Simulation summary

r²SCAN+U run on Ge10Mg11Mn7Ni2O40 (R-3m) finished: magnitude of the spin-spiral wave vector q = 476 ° per nm, spin-spiral period length 2π/q = 8 Å, spin-spiral turn angle between the closest neighbors that turn, measured from collinear alignment = 77 degrees
r²SCAN+U run on ferric oxide (C2/m) finished: magnitude of the spin-spiral wave vector q = 201 ° per nm, spin-spiral period length 2π/q = 18 Å, spin-spiral turn angle between the closest neighbors that turn, measured from collinear alignment = 62 degrees